When GeSi₂ in Cm (+1.5% uniaxial strain along [001]) is calculated with LDA, the calculated bandgap is 0.37 eV.

We ran PBE0@PBE on MoO₁₂W₃ in P4 (-2% uniaxial strain along [001]) and found that its calculated bandgap is 2.88 eV.